With r2SCAN+rVV10, we obtain for a single Co adatom on Ta(110) with Au in a quarter of its top layer (remark: the added element's arrangement is assumed) a shortest distance to an Ta atom at the transition state of the lowest-barrier hop of 2.40 Å, a height above the topmost atom of the clean surface at the saddle point of the lowest-barrier hop of 1.82 Å, a Bader charge at the saddle point of the lowest-barrier hop of -0.10 e and a size of the adatom's Hirshfeld spin moment at the activated state of the easiest hop of 2.06 μ_B.
Calculations on a single W adatom on Al(111) with Ta in a quarter of its top layer with r2SCAN+rVV10 (remark: the adatom is metastable, as it's lower once it enters or rearranges the surface; the added element's arrangement is assumed) yield an adatom–Ta bond length (shortest) at the most stable site of 2.39 Å, an adsorption height at the most stable site, measured from the clean surface's topmost atom of 1.65 Å, a net atomic charge from Bader analysis at the most stable site of -1.87 e and an adatom local spin magnetic moment, magnitude, by Hirshfeld analysis at the energetically most favourable site of 0.00 μ_B.